P-1 Bi4O7 (010)/R-3m KHoS2 (0001) heterostructure / r2SCAN+rVV10 with HSE06 band edges (remark: 4f levels left out) / valence offset (film less substrate): -0.329 eV / conduction offset (film less substrate): -1.42 eV
Fm-3m GeTe (100)/Cmme Pb2OClF (001) heterostructure, coincidence cell 2 / r2SCAN+rVV10 with HSE06 band edges / valence offset (film less substrate): 3.18 eV / conduction offset (film less substrate): 0.125 eV
Fm-3m Cs2SnCl6 (110)/F-43m GaSb (110) heterostructure / r2SCAN+rVV10 with HSE06 band edges / valence offset (film less substrate): -3.72 eV / conduction offset (film less substrate): -0.415 eV
P63mc CdSe (10-10)/P21/c La2Si2O7 (100) heterostructure / r2SCAN+rVV10 with HSE06 band edges / valence offset (film less substrate): 2.27 eV / conduction offset (film less substrate): -3.22 eV
Immm Rb2PtS2 (001)/P-3m1 La2O3 (01-11) heterostructure, coincidence cell 3 / r2SCAN+rVV10 with HSE06 band edges / valence offset (film less substrate): 2.40 eV / conduction offset (film less substrate): -0.465 eV
Pnma Na2S5 (110)/P-4m2 AlGaAs2 (100) [zincblende (110)] heterostructure, coincidence cell 2 / r2SCAN+rVV10 with HSE06 band edges / valence offset (film less substrate): -1.07 eV / conduction offset (film less substrate): -0.0412 eV
R-3m KErS2 (0001)/Cmcm Ta3N5 (001) heterostructure / r2SCAN+rVV10 with HSE06 band edges (remark: 4f levels left out) / valence offset (film less substrate): 0.151 eV / conduction offset (film less substrate): 1.12 eV
F-43m GaAs (110)/Ia-3 La2O3 (110) heterostructure / r2SCAN+rVV10 with HSE06 band edges / valence offset (film less substrate): 2.79 eV / conduction offset (film less substrate): -0.816 eV
Fm-3m SrS (100)/P-4m2 CdZnTe2 (100) [zincblende (110)] heterostructure / r2SCAN+rVV10 with HSE06 band edges / valence offset (film less substrate): -1.15 eV / conduction offset (film less substrate): 0.739 eV
I41/a CaMoO4 (112)/Pnma YCuS2 (100) heterostructure, coincidence cell 2 / r2SCAN+rVV10 with HSE06 band edges / valence offset (film less substrate): -2.89 eV / conduction offset (film less substrate): -0.720 eV
Fm-3m RbBr (100)/Fd-3m Gd2Ti2O7 (100) heterostructure / r2SCAN+rVV10 with HSE06 band edges (remark: 4f levels left out) / valence offset (film less substrate): -0.426 eV / conduction offset (film less substrate): 0.443 eV
Fd-3m Si (111)/R-3 ZnGeO3 (0001) heterostructure / r2SCAN+rVV10 with HSE06 band edges / valence offset (film less substrate): 3.58 eV / conduction offset (film less substrate): 0.229 eV
Fd-3m La2Hf2O7 (110)/Cmce BaSiN2 (010) heterostructure / r2SCAN+rVV10 with HSE06 band edges / valence offset (film less substrate): -3.08 eV / conduction offset (film less substrate): -1.31 eV
Cmc21 BaZnF4 (010)/Pm-3m BaSnO3 (110) heterostructure, coincidence cell 2 / r2SCAN+rVV10 with HSE06 band edges / valence offset (film less substrate): -1.65 eV / conduction offset (film less substrate): 2.93 eV
Pca21 HfO2(100) on Fm-3m MnS(100) / r2SCAN+rVV10 with HSE06 band edges / valence offset (film less substrate): -2.99 eV / conduction offset (film less substrate): 0.227 eV
Fm-3m LiI (110)/I-42d CuGaSe2 (101) heterostructure / r2SCAN+rVV10 with HSE06 band edges / valence offset (film less substrate): -1.27 eV / conduction offset (film less substrate): 2.33 eV